DFT results

compound  symmetry  method  result
IrCuZn intermetallic  C2/m, No. 12  DFT-r2SCAN  quadrupole coupling size (Zn) 12.8 MHz; highest NQR line (Zn) 3.42 MHz
K(NH3)2I  C2/c, No. 15  r2SCAN+rVV10  quadrupole coupling size (N) 3.76 MHz; highest NQR line (N) 2.84 MHz; field gradient Vzz (I) 4.96 ×10²¹ V/m²; field gradient's asymmetry (I) 0.02; quadrupole coupling size (I) 82.5 MHz; highest NQR line (I) 24.8 MHz
BaBiBSe4  C2/m  r2SCAN+rVV10  quadrupole coupling size (Bi) 439 MHz; highest NQR line (Bi) 72.1 MHz; field gradient Vzz (B) 2.67 ×10²¹ V/m²; field gradient's asymmetry (B) 0.05; quadrupole coupling size (B) 2.62 MHz; highest NQR line (B) 1.31 MHz
Mg3Ni2AuIn3  P-62m  DFT-r2SCAN  quadrupole coupling size (Ni) 6.55 MHz; highest NQR line (Ni) 3.27 MHz; field gradient Vzz (In) -4.25 ×10²¹ V/m²; field gradient's asymmetry (In) 0.84; quadrupole coupling size (In) 79.3 MHz; highest NQR line (In) 12.4 MHz
PbSiH2F8  C2/m  r2SCAN+rVV10  quadrupole coupling size (H) 0.125 MHz; highest NQR line (H) 0.095 MHz
VMoMn4 intermetallic  C2, No. 5  DFT-r2SCAN  quadrupole coupling size (Mo) 0.941 MHz; highest NQR line (Mo) 0.259 MHz
U3Ta2NbC6 (uranium tantalum niobium carbide)  C2/m, No. 12  DFT-r2SCAN  quadrupole coupling size (Nb) 33.2 MHz; highest NQR line (Nb) 5.53 MHz
EuRu4B4 (europium ruthenium boride)  I41/acd, No. 142  DFT-r2SCAN  quadrupole coupling size (B) 0.378 MHz; highest NQR line (B) 0.207 MHz
RbRuO4 (rubidium ruthenium oxide)  I41/a, No. 88  DFT-r2SCAN  quadrupole coupling size (Ru) 148 MHz; highest NQR line (Ru) 44.3 MHz; field gradient Vzz (O) 7.72 ×10²¹ V/m²; field gradient's asymmetry (O) 0.96; quadrupole coupling size (O) 4.78 MHz; highest NQR line (O) 1.27 MHz
ZrCo3B  Pm-3m  DFT-r2SCAN  quadrupole coupling size (Co) 17.8 MHz; highest NQR line (Co) 3.62 MHz; field gradient Vzz (B) 0.16 ×10²¹ V/m²; field gradient's asymmetry (B) 0.00; quadrupole coupling size (B) 0.154 MHz; highest NQR line (B) 0.077 MHz
ScZr2TiO (scandium zirconium titanium oxide)  P4/mmm, No. 123  DFT-r2SCAN  quadrupole coupling size (Zr) 9.54 MHz; highest NQR line (Zr) 2.80 MHz; field gradient Vzz (Ti) 0.28 ×10²¹ V/m²; field gradient's asymmetry (Ti) 0.00; quadrupole coupling size (Ti) 1.64 MHz; highest NQR line (Ti) 0.352 MHz
CsPuH2Br8  P-1  r2SCAN+rVV10  quadrupole coupling size (H) 0.120 MHz; highest NQR line (H) 0.091 MHz
TaOI2Br  C2/m  r2SCAN+rVV10  quadrupole coupling size (O) 0.390 MHz; highest NQR line (O) 0.111 MHz; field gradient Vzz (Br) 17.7 ×10²¹ V/m²; field gradient's asymmetry (Br) 0.83; quadrupole coupling size (Br) 132 MHz; highest NQR line (Br) 73.2 MHz
SrCu3Ga intermetallic  Imma, No. 74  DFT-r2SCAN  quadrupole coupling size (Ga) 26.0 MHz; highest NQR line (Ga) 13.6 MHz
Zr2Cr3Mn  C2/m  DFT-r2SCAN  quadrupole coupling size (Mn) 23.7 MHz; highest NQR line (Mn) 6.71 MHz
C8H3NOS2  P21/c, No. 14  r2SCAN+rVV10  quadrupole coupling size (N) 4.01 MHz; highest NQR line (N) 3.18 MHz